Task: estimate the collision theory for hard spheres 5 Å across result for the gas-phase reaction of Sn(N(CH3)2)4 with HCl to form Sn(N(CH3)2)3Cl and HN(CH3)2 (remark: not checked against measurements; no saddle was found, and the real rate may be far lower).
Answer: log10 of the upper-bound bimolecular rate constant in cm³/(molecule·s) at 100 °C (high-pressure limit) -9.4, log10 of the upper-bound bimolecular rate constant in cm³/(molecule·s) at 200 °C (high-pressure limit) -9.4, log10 of the upper-bound bimolecular rate constant in cm³/(molecule·s) at 300 °C (high-pressure limit) -9.3 and log10 of the upper-bound bimolecular rate constant in cm³/(molecule·s) at 400 °C (high-pressure limit) -9.3

Task: estimate the r2SCAN+rVV10 result for the reaction Ti(tfac)3* + Htfac(g) → Ti(tfac)4* + H* (on O) (tfac = trifluoroacetylacetonate) at a top Ti atom (originally bonded to 5 O) on bare anatase TiO2(101) surface (in-plane supercell area: 1.55 nm2) (remark: not checked against measurements; a state may be metastable; crowded by its periodic images).
Answer: reaction energy of ligand uptake -1.24 eV

Q: What does PBEsol ΔSCF on r2SCAN+rVV10 geometries give for an O atom (bonded to C, and to Hf of the surface; one of 3 alike) of intact adsorbed dicobalt hexacarbonyl tert-butylacetylene on hydroxylated (-111) surface of monoclinic HfO2 with 2.3 terminal and 2.3 bridging OH groups per nm² (coverage = 0.76/nm2) (remark: its lab check passed, but had no case like this; less sure, as electrons probably drifted into a level that the hole pulls down)?
A: The O 1s core-level binding energy (CLBE, from the surface's pre-adsorption vacuum level, aligned to one measured peak) is 539.31 eV and the O 1s BE shift from the substrate signal is 3.97 eV.

Task: estimate the r2SCAN+rVV10//rev-vdW-DF2 result for the elementary step SiHCl3(ads) → SiHCl2(ads) + Cl(ads) on Ni-terminated δ-Ni2Si(100) (cell axes b < a < c) at Ni precoverage of 22.9 nm⁻² (periodic surface cell of 1.05 square nanometres) (remark: not checked against measurements; may include the slab's own magnetism; an adsorbed state may be short-lived; it may split as it lands).
Answer: surface reaction energy ΔE, each adsorbate in its own cell -2.45 eV